Computed values

crystal & system & theory & remark & result \\
\hline
low-cristobalite SiO$_2$ (101) facet terminated by single silanols at 4.9/nm² & C atom (in C2H6NSb; bonded to 3 H and N; one of 2 alike) of the adsorbed product of the step O-Sb(NMe2)2* + H → O-Sb(NMe2)* + HNMe2 (earlier: Sb(NMe2)3 binds at O-H and loses NMe2 as HNMe2), 0.61 nm⁻² coverage & HSE06 ΔSCF on r²SCAN+rVV10 geometries & its lab check passed, but had no case like this; the product may have lower forms; less sure, as electrons probably drifted into a level that the hole pulls down & BE(C 1s) relative to E$_{vac}$ of the surface prior to adsorption (single-line experimental calibration) 290.88 eV \\
aminated m-HfO$_2$(001) (3.8 μ-NH$_2$ nm⁻², 3.8 μ-OH nm⁻²) & C atom (in C8H25N4Sn; bonded to 3 H and N; 1.7 Å above the adsorbate-free surface's top heavy atom; one of 6 alike) of reacted Sn(NMe2)4 (turned into C8H25N4Sn (with H from the slab, on Hf and N)), 0.95 nm⁻² coverage & PBEsol ΔSCF on r²SCAN+rVV10 geometries & its lab check passed, but had no case like this; the surface is metastable, as it has a lower form; other products may be lower & BE(C 1s) relative to E$_{vac}$ of the surface prior to adsorption (single-line experimental calibration) 289.57 eV \\
amorphous Al$_2$O$_3$ surface at a coverage of 7.2 OH per nm² & C atom (in a molecule with no bond to the surface; bonded to 2 H, C and Ru; one of 2 alike) of intact adsorbed tricarbonyl(2,3-dimethylbutadiene)ruthenium, 0.90 nm⁻² coverage & PBEsol ΔSCF on r²SCAN+rVV10 geometries & its lab check passed, but had no case like this; one small patch, and a learned potential made the glass; the surface is metastable, as it has a lower form & BE(C 1s) relative to E$_{vac}$ of the surface prior to adsorption (single-line experimental calibration) 289.42 eV \\
bare, unpassivated (101) surface of the anatase polymorph of TiO$_2$ & C atom (in C4F6; bonded to F and 2 C; one of 2 alike) of reacted hexafluorobutadiene (rearranged), 0.86 nm⁻² coverage & r²SCAN ΔSCF on r²SCAN+rVV10 geometries & its lab check passed, but had no case like this; other products may be lower & BE(C 1s) relative to E$_{vac}$ of the surface prior to adsorption (single-line experimental calibration) 294.16 eV \\
bare W(110) & C atom (bonded to 2 H, N and C; one of 2 alike) of intact adsorbed trimethyl(pyrrolidino)silane, coverage 0.88 per nm² & r²SCAN ΔSCF on r²SCAN+rVV10 geometries & its lab check passed, but had no case like this & C 1s binding energy (referenced to the Fermi level, calibrated to one measured line) 285.72 eV \\
clean C54-TiSi$_2$(001) slab & C atom (bonded to 3 H and N) of intact adsorbed MeNH2, 0.64 nm⁻² coverage & RPBE ΔSCF on r²SCAN+rVV10 geometries & its lab check passed, but had no case like this; the thin slab distorts; the surface is metastable, as it has a lower form & C 1s binding energy (referenced to the Fermi level, calibrated to one measured line) 286.59 eV \\
bare (111)-oriented copper surface & C atom (bonded to O and 2 C; one of 2 alike) of intact adsorbed 2,2,6,6-tetramethyl-3,5-heptanedione (enol), 0.67 nm⁻² coverage & RPBE ΔSCF on r²SCAN+rVV10 geometries & its lab check passed, but had no case like this & C 1s binding energy (referenced to the Fermi level, calibrated to one measured line) 285.69 eV \\
Ru(0001), with a quarter layer of O in hcp hollows (2×2) & C atom (bonded to 3 H and Pt; C-Pt 2.14 Å) of intact adsorbed Pt(MeCp)Me3, coverage 0.99 per nm² & RPBE ΔSCF on r²SCAN+rVV10 geometries & its lab check passed, but had no case like this; partly dissociated, with a bond stretched by over 18% & C 1s binding energy (referenced to the Fermi level, calibrated to one measured line) 283.33 eV \\
bare (111)-oriented platinum surface & C atom (in C6H14NSi; bonded to 3 H and C; one of 4 alike) of reacted SiH3(NiPr2) (split into C6H14NSi (on Pt) and 3 × H (on Pt)), 0.94 nm⁻² coverage & r²SCAN ΔSCF on r²SCAN+rVV10 geometries & its lab check passed, but had no case like this; other products may be lower & C 1s binding energy (referenced to the Fermi level, calibrated to one measured line) 284.30 eV \\
OH-terminated m-ZrO$_2$($\bar{1}$11) (4.5 bridging OH nm⁻²) & C atom (bonded to 3 H and N; C-N 1.45 Å) of intact adsorbed Zr(NEtMe)4, 0.75 nm⁻² coverage & PBEsol ΔSCF on r²SCAN+rVV10 geometries & its lab check passed, but had no case like this; a bond of the surface opens & BE(C 1s) relative to E$_{vac}$ of the surface prior to adsorption (single-line experimental calibration) 290.42 eV \\
β-Si3N4(0001) with 6.0 F and 6.0 NH per nm² & C atom (bonded to 3 H and Al; one of 2 alike) of intact adsorbed AlMe2(OiPr), coverage 0.67 per nm² & r²SCAN ΔSCF on r²SCAN+rVV10 geometries & its lab check passed, but had no case like this; at best metastable, as a reacted form is lower & BE(C 1s) relative to E$_{vac}$ of the surface prior to adsorption (single-line experimental calibration) 288.38 eV \\
bare (110)-oriented tantalum surface & C atom (in C6H18N3Si; bonded to 3 H and N; 3.9 Å above the adsorbate-free surface's top heavy atom) of reacted SiH(NMe2)3 (split into C6H18N3Si (on Ta) and H (on Ta)), 0.81 nm⁻² coverage & PBEsol ΔSCF on r²SCAN+rVV10 geometries & its lab check passed, but had no case like this; other products may be lower & C 1s binding energy (referenced to the Fermi level, calibrated to one measured line) 285.62 eV \\
bare Al(111) & C atom (bonded to 3 H and N; one of 8 alike) of intact adsorbed Zr(NMe2)4, coverage 0.91 per nm² & RPBE ΔSCF on r²SCAN+rVV10 geometries & its lab check passed, but had no case like this & C 1s binding energy (referenced to the Fermi level, calibrated to one measured line) 285.77 eV \\
bare, distorted (100) surface of cubic TaN & C atom (bonded to 2 H and 2 C; 3.0 Å above the adsorbate-free surface's top heavy atom) of intact adsorbed BuSH, 0.65 nm⁻² coverage & r²SCAN ΔSCF on r²SCAN+rVV10 geometries & its lab check passed, but had no case like this; the thin slab distorts; the surface is metastable, as it has a lower form; the slab is probably too thin, so it may be 0.4 eV off; the hole is probably overscreened in this small cell & C 1s binding energy (referenced to the Fermi level, calibrated to one measured line) 286.18 eV \\
bare (111)-oriented iridium surface & C atom (bonded to 3 H and C; one of 4 alike) of intact adsorbed SiH2(NEt2)2, 0.63 nm⁻² coverage & RPBE ΔSCF on r²SCAN+rVV10 geometries & its lab check passed, but had no case like this; at best metastable, as a reacted form is lower & C 1s binding energy (referenced to the Fermi level, calibrated to one measured line) 284.20 eV \\
OH/H-terminated Si(100)-(2×1) (one of each per dimer, all OH on the same side of the dimer row) & C atom (in a molecule with no bond to the surface; bonded to H and 2 C; one of 5 alike) of intact adsorbed benzaldehyde, 0.85 nm⁻² coverage & r²SCAN ΔSCF on r²SCAN+rVV10 geometries & its lab check passed, but had no case like this; the surface is metastable, as it has a lower form; at best metastable, as a reacted form is lower; less sure, as electrons probably drifted into a level that the hole pulls down & BE(C 1s) relative to E$_{vac}$ of the surface prior to adsorption (single-line experimental calibration) 290.02 eV \\